Formula, Symmetry, Case, Functional, Remark, Result
an O vacancy with added 2 H near the interface of amorphous HfO2 on amorphous InGaZnO4, -, 6.3 Å into the amorphous InGaZnO4 from interface 1, HISS, one site in one model; a nearby site is lower; a lower state of another sort isn't counted; a lower structure may be missing; the passivant doesn't stay bonded at the defect; includes a wider rearrangement of the stack; not checked against measurements, passivation reaction energy (negative if exothermic) exchanging atoms with H2 molecules (Fermi level at mid-gap of amorphous InGaZnO4) -3.77 eV
cubic HfN, "Fm-3m, No. 225", "randomly distributed Si_Hf substitutional defects, 2.9 per 100 lattice sites, or 6% of the Hf sites", GGA-PBEsol, -, typical distance from Si to the nearest Si 4.82 Å; typical distance from Si to the nearest Hf 3.09 Å; typical distance from Si to the nearest N 1.92 Å; typical distance from Hf to the nearest Hf 3.14 Å; typical distance from Hf to the nearest N 2.22 Å; typical distance from N to the nearest N 3.14 Å
polar orthorhombic HfO2 with Ce substituting for 12.5% of the cations, -, "(111) film at 0% biaxial strain, one quasi-random Hf28Ce4O64 cell", GGA-PBEsol, not checked against measurements, lattice constant a 5.262 Å; lattice constant b 5.076 Å; lattice constant c 5.108 Å
gaseous FeI2(CO)4, -, name: tetracarbonyldiiodoiron, ωB97M-V//ωB97X-D3(BJ), not checked against measurements, vertical ionization energy 8.73 eV; adiabatic ionization energy (the cation is rearranged) 8.17 eV; adiabatic electron affinity 2.38 eV
wurtzite Al0.67Sc0.33N with Mg on 4.17% of the cation sites and O on 4.17% of the anion sites, -, "stress-free, one quasi-random Al30Sc16Mg2N46O2 cell", DFT-LDA, -, static permittivity perpendicular to c (at fixed strain) 9.69; static permittivity along c (at fixed strain) 14.89
amorphous Si:H at 10 at.% H concentration (cell composition H12Si108), -, "reaction Si-Si + H2O → Si-OH + H-Si of one molecule with one Si-Si bond, at one 2.45 Å bond picked for a low transition state, with the attacked Si bonded to 1 H and 3 Si, and the leaving Si to 4 Si at angles of 109°, 119° and 122° to the bond", transition-state theory on r2SCAN+rVV10, not checked against measurements; a learned potential made the glass; no tunnelling or back reaction, "log10 of the prefactor in s⁻¹ (including the zero-point term, 25 °C) 11.3; log10 of the rate constant in s⁻¹ (once the molecule is beside the bond, 400 °C) 2.3; log10 of the prefactor in s⁻¹ (including the zero-point term, 400 °C) 10.6; log10 of the rate constant in s⁻¹ (once the molecule is beside the bond, 900 °C) 5.5; log10 of the prefactor in s⁻¹ (including the zero-point term, 900 °C) 10.3"
isolated Ni⁰–Ni⁰ atom pair, -, "lowest electronic state found, spin-unrestricted", scalar-relativistic PBE0, unlike r2SCAN's, net number of unpaired spins (1.2 Å apart) 0.00
α-quartz SiO2(0001) with 9.7 F per nm², -, "etch step (*O)2SiF2 + ClF3(g) → (*O)SiF3 + *OClF2 (ClF3 breaking the Si-O back bond), 1.44 nm² cell", RPBE//r2SCAN+rVV10, r2SCAN+rVV10 missed its lab check on barriers; a lower path may exist, activation barrier (from the adsorbed state) 2.19 eV; transition-state energy (relative to the separated reactants) 2.35 eV; overall barrier (largest rise from any state to a later one) 2.35 eV